Calculated properties

Q: What does r²SCAN+rVV10 give for an O atom (bonded to 3 Ta of the surface; one of 2 alike) of reacted O2 (split into 2 × O (on Ta)) on bare Ta(110) (coverage 0.81 per nm²) (remark: other products may be lower)?
A: The minimum O–Ta bond distance to the substrate is 2.02 Å, the longest O–Ta(surf) bond length is 2.07 Å and the Δz above the uppermost heavy atom of the adsorbate-free surface is 1.1 Å.